Computed values

Q: What does r2SCAN-D4//ωB97X-D3(BJ) give for the gas-phase dissociative ionization e⁻ + ZrF2(NMe2) → ZrF(NMe2)⁺ + F + 2 e⁻ (remark: not checked against measurements)?
A: The thermochemical reaction threshold ΔE(0 K) is 13.04 eV.